At the DFT-PBEsol level, CdHgSeTe (R3m) ((0001)-plane biaxial strain: +1%) (remark: without LO-TO splitting) shows a top optical phonon of 168 cm⁻¹.

At the DFT-PBEsol level, ordered Sr₀.₅Ca₀.₅S (R3̄m) (remark: without LO-TO splitting) shows a top optical phonon of 254 cm⁻¹.

At the HSE06+D3 level, ZnAsS₃ (C2/m) shows a lowest optical phonon at the zone centre (negative if imaginary) of 56.02 cm⁻¹.

According to MACE-MPA-0 (machine-learned potential), TaNiSi (F4̄3m) (pressurized to 20 GPa) (remark: without LO-TO splitting) has a top optical phonon of 361 cm⁻¹.

At the r²SCAN+D3(BJ) level, Y₃Sc₂Ga₂N₇ (I4/mmm) shows an energy of formation of -1.4 eV per atom.

According to DFT-r2SCAN, Ca₂RuIrGaSi (Pmm2) has a calculated band gap of 0.0 eV.

At the PET-OMat-S (machine-learned potential) level, PtPdNi₂Si₂ (P4mm) (remark: without LO-TO splitting) shows a top optical phonon of 440 cm⁻¹.

When LaCuOS (P4/nmm) is measured, the density is 6.14 g/cm³ (measured density). According to DFT-HSE06, lanthanum copper oxysulfide (Cmme) has a density of 5.661 g/cm³, a mean distance to the nearest neighbour of 2.277 Å, a lattice constant a of 5.703 Å, a lattice constant b of 5.739 Å, a lattice constant c of 8.981 Å and a mean distance from the Cu site to its 2 nearest neighbours of 2.188 Å.